- the reaction CH3CH(CH3)OH* → CH3C(CH3)OH* + H* on Rh(111) precovered with 1.9 (MeCp) per nm², 1.57 nm² cell: rev-vdW-DF2 (remark: this method missed its lab check on clean surfaces' barriers) activation energy from the adsorbed reactant 0.79 eV